Computed values

- V_O + H near the interface of a-HfO2 on a-SiO2, within non-crystalline SiO2, 0.8 Å from interface no. 1: DFT-r2SCAN (remark: one site in one model; not checked against measurements) EB, positive when bound, relative to interstitial H 4.0 Å deep in amorphous SiO2, EF at the centre of the amorphous HfO2 gap 0.60 eV